Simulation summary

molybdenum sulfide MoS2, Bi_Mo center in a sheet, 1 in every 12 substituted
functional: DFT (PBE)
substitution energy: 5.7 eV

niobium rhenium silicide NbReSi in P31m, As_Si center (6-fold site), 1 in every 9 substituted
functional: r2SCAN+SOC
density of states within about 0.4 eV of the Fermi level: 0.456 states/eV per atom

Nb2TaCN2 in Immm
functional: rev-vdW-DF2
density of states within about 0.2 eV of the Fermi level: 0.436 states/eV per atom

alpha-Ge, (111) face, d_slab = 9.8 Å, hydrogen termination
functional: r2SCAN meta-GGA
ionization potential: 4.6 eV

CoAl6 intermetallic in Immm, (010) face, d_slab = 9.4 Å
functional: DFT (PBE)
density of states within about 0.2 eV of the Fermi level: 0.511 states/eV per atom

nickel silicide NiSi in Pmmn, (100) face, d_slab = 8.9 Å
functional: DFT (PBE)
density of states within about 0.2 eV of the Fermi level: 0.378 states/eV per atom

NbTi2CN2 in P-3m1, (10-10) face, d_slab = 5.3 Å
functional: DFT (PBEsol)
remark: doubtful: it includes the strain energy of another functional's geometry
surface energy: 2.9 J/m²

Fe, (001) film, about 7 Å thick, with Co for the outermost Fe
functional: RPBE
density of states within about 0.2 eV of the Fermi level: 0.948 states/eV per atom
spin polarisation near the Fermi level: -65.91 %
largest spin moment on one atom: 2.673 μB

Ti2PdZn intermetallic in P4/mmm
functional: DFT (PBE)
density of states within about 0.2 eV of the Fermi level: 1.046 states/eV per atom
mean Fermi velocity: 2.723 10⁵ m/s

K2Ba3Ca3 in R3m
functional: DFT (PBE)
density: 2.250 g/cm³
mean distance to the nearest neighbour: 4.097 Å
lattice constant a: 6.831 Å
lattice constant c: 33.44 Å
mean distance from Ca to its 8 nearest neighbours: 4.168 Å

ordered W0.5Mo0.5Te2 in Cm, 2D form, layer number N = 1
functional: rVV10
cleavage energy: 0.4 J/m²

LiPd2Sn in Fm-3m, (110) surface, 6.7 Å film
functional: RPBE
remark: doubtful
density of states within about 0.2 eV of the Fermi level: 0.497 states/eV per atom

SbPbAsO6 in P312
functional: MACE-MPA-0 (machine-learned potential)
lowest optical phonon at the zone centre (negative if imaginary): 73.00 cm⁻¹

scandium yttrium nitride Sc4YN5 in C2/m, (100) face, d_slab = 18.8 Å
functional: r2SCAN meta-GGA
electron affinity: 3.3 eV

Bi5SbTe2Se7, sheet
functional: DFT (PBEsol)
ionization potential: 5.7 eV

wurtzite ZnTe in P63mc, (10-10) face, d_slab = 7.4 Å
functional: DFT (PBEsol)
ionization potential: 5.2 eV
experiment: ZnTe (cubic): ionisation energy = 5.76 eV (298 K, photoelectric threshold)

FeNi intermetallic in P-6m2, (11-20) face, d_slab = 6.3 Å
functional: DFT (PBE)
density of states within about 0.2 eV of the Fermi level: 1.047 states/eV per atom
spin polarisation near the Fermi level: -71.02 %
largest spin moment on one atom: 2.992 μB

ordered WS1.5Se0.5, neutral Se_S center (site 2 of 3) in a sheet, 36-site supercell
functional: revPBE
remark: doubtful
electron affinity: 3.2 eV

Sb4SSe2Te3 in Cm
functional: HSE06@PBE
remark: doubtful: the step to a band edge, which was taken from another method's bands, may not hold here
calculated band gap: 0.0 eV

iron sulfide FeS, Au_Fe center in a sheet, x_Au = 25%
functional: DFT-LDA
height between the outermost atoms: 2.586 Å
mean distance from the doped site to its 4 nearest neighbours: 2.398 Å
change in area per atom: 6.504 %

InGaAl2S6 in R3
functional: r2SCAN+D4
remark: doubtful
mean electron effective mass: 0.53 electron masses

AgCuBr2 in R3m, (11-20) surface, 4.2 Å film
functional: DFT (PBE)
calculated band gap: 1.3 eV

titanium vanadium oxide TiVO4 in Pmn21, (010) face, d_slab = 3.7 Å
functional: DFT (PBE)
largest spin moment on one atom: 0.550 μB

Ni4FeRu3 intermetallic in R-3m
functional: SevenNet-l3i5 (machine-learned potential)
shear modulus (Hill average): 73.34 GPa
Young's modulus (Hill average): 198.7 GPa
elastic constant C11: 352.4 GPa
elastic constant C12: 180.8 GPa
elastic constant C13: 142.7 GPa
elastic constant C33: 418.5 GPa